First-principles data

We ran r²SCAN+rVV10 on rescaled rev-vdW-DF2 geometries on Cl in place of one Al atom 2.5 Å below the Al/Sc-terminated Al3Sc(111) surface (remark: the same calculation in rev-vdW-DF2 missed its lab check on pure metals) and found that its substitution energy of Cl for Al (Cl referenced to gas-phase HCl minus ½ H2, Al to solid Al) is 1.42 eV and its segregation energy relative to the equivalent site 4.9 Å below the surface (negative if this site is favored) is -0.43 eV.

We ran r²SCAN with HSE06 band edges on Cr_i in hexagonal MoSi2 (in the growth that favours it most, with chemical potentials relative to the elements of -0.08 eV for Cr) (remark: an unsure finite-size correction; a lower state may be missing; not checked against measurements) and found that its defect formation energy of the +2 charge state for EF at the valence band edge is 6.18 eV, its defect formation energy of the +1 charge state for EF at the valence band edge is 6.26 eV, its defect formation energy of the 0 charge state for EF at the valence band edge is 6.45 eV, its defect formation energy of the -1 charge state for EF at the valence band edge is 6.74 eV, its defect formation energy of the -2 charge state for EF at the valence band edge is 7.05 eV and its defect formation energy of the -4 charge state for EF at the valence band edge is 8.48 eV.

We ran ωB97M-V/SMD//B3LYP-D4 with no outer waters and a literature proton hydration energy on the acid dissociation [PtCl3(OH)(H2O)2] ⇌ [PtCl3(OH)2(H2O)]⁻ + H⁺ in water (remark: this method missed its lab check; the method's mean absolute error on like measurements is 4.1 log units; a species may have a lower form) and found that its pK_a at 25 °C is -0.4 and its ΔG° of reaction at 25 °C is -2.4 kJ/mol.

When the inversion domain boundary of the type IDB* on (10-10) in InN (#186) (under 2% tensile biaxial strain in the plane, repeated every 30 Å) is calculated with HSE06 on r²SCAN geometries (remark: not checked against measurements), the theoretical band gap of the unfaulted crystal is 0.462 eV.